* gas-phase reaction MoO2(tBu-amd)2 + H2 → MoO2H(tBu-amd) + HtBu-amd, tBu-amd: N,N'-di-tert-butylacetamidinato: transition-state theory on ωB97M(2)//PBE0-D3(BJ) (remark: not checked against measurements) log10 of the rate per molecule in s⁻¹ under 100 Pa of the co-reactant (200 °C) -13.3, log10 of the rate per molecule in s⁻¹ under 100 Pa of the co-reactant (300 °C) -10.4, log10 of the rate per molecule in s⁻¹ under 100 Pa of the co-reactant (400 °C) -8.4
* gas-phase reaction Ru(iPr-amd)2 + H2O → Ru(OH)(iPr-amd) + HiPr-amd, iPr-amd: N,N'-diisopropylacetamidinato: transition-state theory on ωB97M-V//PBE0-D3(BJ) (remark: not checked against measurements; the saddle lies below the separated products; the barrier from the reactants' complex may be much higher) log10 of the rate per molecule in s⁻¹ under 100 Pa of the co-reactant (200 °C) -1.8, log10 of the rate per molecule in s⁻¹ under 100 Pa of the co-reactant (300 °C) 0.3, log10 of the rate per molecule in s⁻¹ under 100 Pa of the co-reactant (400 °C) 1.7
* gas-phase reaction PtMe2(cod) + NH3 → PtMe(NH2)(cod) + CH4, cod: 1,5-cyclooctadiene: transition-state theory on CCSD(T)//PBE0-D3(BJ) (remark: not checked against measurements; the barrier from the reactants' complex may be much higher) log10 of the rate per molecule in s⁻¹ under 100 Pa of the co-reactant (200 °C) -15.8, log10 of the rate per molecule in s⁻¹ under 100 Pa of the co-reactant (300 °C) -12.6, log10 of the rate per molecule in s⁻¹ under 100 Pa of the co-reactant (400 °C) -10.4
* gas-phase reaction MoH6 + NH3 → MoH5(NH2) + H2: transition-state theory on ωB97M(2)//PBE0-D3(BJ) (remark: not checked against measurements; the reactants first form a complex; the barrier from the reactants' complex may be much higher) log10 of the rate per molecule in s⁻¹ under 100 Pa of the co-reactant (200 °C) 6.4, log10 of the rate per molecule in s⁻¹ under 100 Pa of the co-reactant (300 °C) 6.0, log10 of the rate per molecule in s⁻¹ under 100 Pa of the co-reactant (400 °C) 5.7
* gas-phase reaction Sr(C5Me5)2 + HF → Sr(C5Me5)F + C5Me5H: transition-state theory on ωB97M(2)//PBE0-D3(BJ) (remark: not checked against measurements; the saddle lies below the separated products; the reactants first form a complex; the barrier from the reactants' complex may be much higher) log10 of the rate per molecule in s⁻¹ under 100 Pa of the co-reactant (400 °C) 6.4
* gas-phase reaction InCp + NH3 → In(NH2) + CpH: transition-state theory on r2SCAN-D4//PBE0-D3(BJ) (remark: not checked against measurements; the saddle lies below the separated products; the barrier from the reactants' complex may be much higher) log10 of the rate per molecule in s⁻¹ under 100 Pa of the co-reactant (200 °C) -7.3, log10 of the rate per molecule in s⁻¹ under 100 Pa of the co-reactant (300 °C) -5.5, log10 of the rate per molecule in s⁻¹ under 100 Pa of the co-reactant (400 °C) -4.2
* gas-phase reaction Si(nPr)(OMe)3 + H2O → Si(nPr)(OH)(OMe)2 + MeOH: transition-state theory on r2SCAN-D4//PBE0-D3(BJ) (remark: not checked against measurements; the barrier from the reactants' complex may be much higher) log10 of the rate per molecule in s⁻¹ under 100 Pa of the co-reactant (200 °C) -8.7, log10 of the rate per molecule in s⁻¹ under 100 Pa of the co-reactant (300 °C) -6.9, log10 of the rate per molecule in s⁻¹ under 100 Pa of the co-reactant (400 °C) -5.6
* gas-phase reaction TaMe5 + HF → TaMe4F + CH4: transition-state theory on ωB97M-V//PBE0-D3(BJ) (remark: not checked against measurements; the reactants first form a complex; the barrier from the reactants' complex may be much higher) log10 of the rate per molecule in s⁻¹ under 100 Pa of the co-reactant (200 °C) 3.7, log10 of the rate per molecule in s⁻¹ under 100 Pa of the co-reactant (300 °C) 3.5, log10 of the rate per molecule in s⁻¹ under 100 Pa of the co-reactant (400 °C) 3.5
* gas-phase reaction Sc(OEt)3 + NH3 → Sc(NH2)(OEt)2 + EtOH: transition-state theory on r2SCAN-D4//PBE0-D3(BJ) (remark: not checked against measurements; the saddle lies below the separated products; the reactants first form a complex; the barrier from the reactants' complex may be much higher) log10 of the rate per molecule in s⁻¹ under 100 Pa of the co-reactant (200 °C) -1.5, log10 of the rate per molecule in s⁻¹ under 100 Pa of the co-reactant (300 °C) 0.0, log10 of the rate per molecule in s⁻¹ under 100 Pa of the co-reactant (400 °C) 1.1
* gas-phase reaction MgMe2 + H2O → MgMe(OH) + CH4: transition-state theory on r2SCAN-D4//PBE0-D3(BJ) (remark: not checked against measurements; the reactants first form a complex; the barrier from the reactants' complex may be much higher; at the collision or kT/h limit) log10 of the rate per molecule in s⁻¹ under 100 Pa of the co-reactant (200 °C) 7.0, log10 of the rate per molecule in s⁻¹ under 100 Pa of the co-reactant (300 °C) 7.0, log10 of the rate per molecule in s⁻¹ under 100 Pa of the co-reactant (400 °C) 6.9
* gas-phase reaction AsEt3 + H2O → AsEt2(OH) + C2H6: transition-state theory on PBE0-D3(BJ) (remark: not checked against measurements; the barrier from the reactants' complex may be much higher) log10 of the rate per molecule in s⁻¹ under 100 Pa of the co-reactant (200 °C) -25.0, log10 of the rate per molecule in s⁻¹ under 100 Pa of the co-reactant (300 °C) -20.1, log10 of the rate per molecule in s⁻¹ under 100 Pa of the co-reactant (400 °C) -16.6
* the gas-phase reaction Y(EtCp)3 + HF → Y(EtCp)2F + EtCpH: transition-state theory on ωB97M(2)//PBE0-D3(BJ) (remark: not checked against measurements; the reactants first form a complex; the barrier from the reactants' complex may be much higher) log10 of the rate per molecule in s⁻¹ under 100 Pa of the co-reactant (200 °C) 4.6, log10 of the rate per molecule in s⁻¹ under 100 Pa of the co-reactant (300 °C) 4.2, log10 of the rate per molecule in s⁻¹ under 100 Pa of the co-reactant (400 °C) 3.9
* gas-phase reaction SiH3Cl + NH3 → SiH2Cl(NH2) + H2: transition-state theory on CCSD(T)//PBE0-D3(BJ) (remark: not checked against measurements; the barrier from the reactants' complex may be much higher) log10 of the rate per molecule in s⁻¹ under 100 Pa of the co-reactant (200 °C) -13.6, log10 of the rate per molecule in s⁻¹ under 100 Pa of the co-reactant (300 °C) -10.7, log10 of the rate per molecule in s⁻¹ under 100 Pa of the co-reactant (400 °C) -8.6
* gas-phase reaction P(OEt)3 + NH3 → P(NH2)(OEt)2 + EtOH: transition-state theory on PBE0-D3(BJ) (remark: not checked against measurements; the barrier from the reactants' complex may be much higher) log10 of the rate per molecule in s⁻¹ under 100 Pa of the co-reactant (200 °C) -20.1, log10 of the rate per molecule in s⁻¹ under 100 Pa of the co-reactant (300 °C) -16.3, log10 of the rate per molecule in s⁻¹ under 100 Pa of the co-reactant (400 °C) -13.5
* gas-phase reaction Rh(iPr-amd)(C2H4)2 + NH3 → Rh(NH2)(C2H4)2 + HiPr-amd, iPr-amd: N,N'-diisopropylacetamidinato: transition-state theory on r2SCAN-D4//PBE0-D3(BJ) (remark: not checked against measurements; the saddle lies below the separated products; the barrier from the reactants' complex may be much higher) log10 of the rate per molecule in s⁻¹ under 100 Pa of the co-reactant (200 °C) -2.5, log10 of the rate per molecule in s⁻¹ under 100 Pa of the co-reactant (300 °C) -0.4, log10 of the rate per molecule in s⁻¹ under 100 Pa of the co-reactant (400 °C) 1.1
* the gas-phase reaction InMe2Cl + HF → InMeFCl + CH4: transition-state theory on r2SCAN-D4//PBE0-D3(BJ) (remark: not checked against measurements; the barrier from the reactants' complex may be much higher) log10 of the rate per molecule in s⁻¹ under 100 Pa of the co-reactant (200 °C) 2.2, log10 of the rate per molecule in s⁻¹ under 100 Pa of the co-reactant (300 °C) 2.4, log10 of the rate per molecule in s⁻¹ under 100 Pa of the co-reactant (400 °C) 2.5
* gas-phase reaction CrO2Cl2 + NH3 → CrO2Cl(NH2) + HCl: transition-state theory on ωB97M(2)//PBE0-D3(BJ) (remark: not checked against measurements; the barrier from the reactants' complex may be much higher) log10 of the rate per molecule in s⁻¹ under 100 Pa of the co-reactant (200 °C) -6.0, log10 of the rate per molecule in s⁻¹ under 100 Pa of the co-reactant (300 °C) -4.5, log10 of the rate per molecule in s⁻¹ under 100 Pa of the co-reactant (400 °C) -3.4
* gas-phase reaction CoCp(CO)2 + NH3 → Co(NH2)(CO)2 + CpH: transition-state theory on r2SCAN-D4//ωB97M-V (remark: not checked against measurements; the saddle lies below the separated products; a ground state's spin is unsure; the products need a change of spin; the barrier from the reactants' complex may be much higher) log10 of the rate per molecule in s⁻¹ under 100 Pa of the co-reactant (200 °C) -16.7, log10 of the rate per molecule in s⁻¹ under 100 Pa of the co-reactant (300 °C) -13.4, log10 of the rate per molecule in s⁻¹ under 100 Pa of the co-reactant (400 °C) -11.0
* gas-phase reaction Co(iPr-amd)2 + HF → CoF(iPr-amd) + HiPr-amd, iPr-amd: N,N'-diisopropylacetamidinato: transition-state theory on PBE0-D3(BJ) (remark: not checked against measurements; the saddle lies below the separated products; the reactants first form a complex; the barrier from the reactants' complex may be much higher) log10 of the rate per molecule in s⁻¹ under 100 Pa of the co-reactant (200 °C) 6.5, log10 of the rate per molecule in s⁻¹ under 100 Pa of the co-reactant (300 °C) 5.7, log10 of the rate per molecule in s⁻¹ under 100 Pa of the co-reactant (400 °C) 5.1
* the gas-phase reaction Mo(OEt)6 + NH3 → Mo(NH2)(OEt)5 + EtOH: transition-state theory on PBE0-D3(BJ) (remark: not checked against measurements; the barrier from the reactants' complex may be much higher) log10 of the rate per molecule in s⁻¹ under 100 Pa of the co-reactant (200 °C) -9.1, log10 of the rate per molecule in s⁻¹ under 100 Pa of the co-reactant (300 °C) -7.3, log10 of the rate per molecule in s⁻¹ under 100 Pa of the co-reactant (400 °C) -5.9
* gas-phase reaction SiMe3(OMe) + H2O → SiMe2(OH)(OMe) + CH4: transition-state theory on CCSD(T)//PBE0-D3(BJ) (remark: not checked against measurements; the barrier from the reactants' complex may be much higher) log10 of the rate per molecule in s⁻¹ under 100 Pa of the co-reactant (200 °C) -18.8, log10 of the rate per molecule in s⁻¹ under 100 Pa of the co-reactant (300 °C) -15.1, log10 of the rate per molecule in s⁻¹ under 100 Pa of the co-reactant (400 °C) -12.6
* the gas-phase reaction Y(OtBu)3 + NH3 → Y(NH2)(OtBu)2 + tBuOH: transition-state theory on PBE0-D3(BJ) (remark: not checked against measurements; the saddle lies below the separated products; the reactants first form a complex; the barrier from the reactants' complex may be much higher) log10 of the rate per molecule in s⁻¹ under 100 Pa of the co-reactant (200 °C) -0.6, log10 of the rate per molecule in s⁻¹ under 100 Pa of the co-reactant (300 °C) 1.0, log10 of the rate per molecule in s⁻¹ under 100 Pa of the co-reactant (400 °C) 2.1
* gas-phase reaction W(NEt2)6 + NH3 → W(NH2)(NEt2)5 + HNEt2: transition-state theory on PBE0-D3(BJ) (remark: not checked against measurements; the barrier from the reactants' complex may be much higher) log10 of the rate per molecule in s⁻¹ under 100 Pa of the co-reactant (200 °C) -30.3, log10 of the rate per molecule in s⁻¹ under 100 Pa of the co-reactant (300 °C) -24.7, log10 of the rate per molecule in s⁻¹ under 100 Pa of the co-reactant (400 °C) -20.7
* the gas-phase reaction GeMe4 + NH3 → GeMe3(NH2) + CH4: transition-state theory on PBE0-D3(BJ) (remark: not checked against measurements; the barrier from the reactants' complex may be much higher) log10 of the rate per molecule in s⁻¹ under 100 Pa of the co-reactant (200 °C) -21.1, log10 of the rate per molecule in s⁻¹ under 100 Pa of the co-reactant (300 °C) -16.8, log10 of the rate per molecule in s⁻¹ under 100 Pa of the co-reactant (400 °C) -13.8
* gas-phase reaction NiCp2 + HF → NiCpF + CpH: transition-state theory on ωB97M-V//PBE0-D3(BJ) (remark: not checked against measurements; unsure, as CCSD(T) disagrees; the barrier from the reactants' complex may be much higher) log10 of the rate per molecule in s⁻¹ under 100 Pa of the co-reactant (200 °C) -3.4, log10 of the rate per molecule in s⁻¹ under 100 Pa of the co-reactant (300 °C) -2.1, log10 of the rate per molecule in s⁻¹ under 100 Pa of the co-reactant (400 °C) -1.2
* gas-phase reaction WBr5 + SiH4 → WHBr4 + SiH3Br: transition-state theory on CCSD(T)//PBE0-D3(BJ) (remark: not checked against measurements; spin-orbit coupling is treated only roughly) log10 of the rate per molecule in s⁻¹ under 100 Pa of the co-reactant (200 °C) -3.9, log10 of the rate per molecule in s⁻¹ under 100 Pa of the co-reactant (300 °C) -2.7, log10 of the rate per molecule in s⁻¹ under 100 Pa of the co-reactant (400 °C) -1.9
* gas-phase reaction SnCl4 + HF → SnFCl3 + HCl: transition-state theory on PBE0-D3(BJ) (remark: not checked against measurements; the barrier from the reactants' complex may be much higher) log10 of the rate per molecule in s⁻¹ under 100 Pa of the co-reactant (200 °C) -2.9, log10 of the rate per molecule in s⁻¹ under 100 Pa of the co-reactant (300 °C) -1.8, log10 of the rate per molecule in s⁻¹ under 100 Pa of the co-reactant (400 °C) -1.0
* the gas-phase reaction Zn(acac)2 + HF → ZnF(acac) + Hacac, acac: acetylacetonato: transition-state theory on CCSD(T)//PBE0-D3(BJ) (remark: not checked against measurements; the saddle lies below the separated products; the barrier from the reactants' complex may be much higher) log10 of the rate per molecule in s⁻¹ under 100 Pa of the co-reactant (200 °C) 1.6, log10 of the rate per molecule in s⁻¹ under 100 Pa of the co-reactant (300 °C) 2.1, log10 of the rate per molecule in s⁻¹ under 100 Pa of the co-reactant (400 °C) 2.2
* the gas-phase reaction Rh(hfac)(chd) + H2 → RhH(chd) + Hhfac, chd: 1,3-cyclohexadiene, hfac: hexafluoroacetylacetonato: transition-state theory on ωB97M(2)//PBE0-D3(BJ) (remark: not checked against measurements; the saddle lies below the separated products; oxidative addition wasn't searched) log10 of the rate per molecule in s⁻¹ under 100 Pa of the co-reactant (200 °C) -12.8, log10 of the rate per molecule in s⁻¹ under 100 Pa of the co-reactant (300 °C) -8.6, log10 of the rate per molecule in s⁻¹ under 100 Pa of the co-reactant (400 °C) -5.7
* gas-phase reaction W(OtBu)6 + H2O → W(OH)(OtBu)5 + tBuOH: transition-state theory on ωB97M-V//PBE0-D3(BJ) (remark: not checked against measurements; the barrier from the reactants' complex may be much higher) log10 of the rate per molecule in s⁻¹ under 100 Pa of the co-reactant (200 °C) -16.5, log10 of the rate per molecule in s⁻¹ under 100 Pa of the co-reactant (300 °C) -13.4, log10 of the rate per molecule in s⁻¹ under 100 Pa of the co-reactant (400 °C) -11.3
* the gas-phase reaction Ge(OMe)4 + H2O → Ge(OH)(OMe)3 + MeOH: transition-state theory on CCSD(T)//PBE0-D3(BJ) (remark: not checked against measurements; the barrier from the reactants' complex may be much higher) log10 of the rate per molecule in s⁻¹ under 100 Pa of the co-reactant (200 °C) -4.9, log10 of the rate per molecule in s⁻¹ under 100 Pa of the co-reactant (300 °C) -3.6, log10 of the rate per molecule in s⁻¹ under 100 Pa of the co-reactant (400 °C) -2.7
* gas-phase reaction P(OMe)3 + H2O → P(OH)(OMe)2 + MeOH: transition-state theory on r2SCAN-D4//PBE0-D3(BJ) (remark: not checked against measurements; the barrier from the reactants' complex may be much higher) log10 of the rate per molecule in s⁻¹ under 100 Pa of the co-reactant (200 °C) -13.7, log10 of the rate per molecule in s⁻¹ under 100 Pa of the co-reactant (300 °C) -10.9, log10 of the rate per molecule in s⁻¹ under 100 Pa of the co-reactant (400 °C) -9.0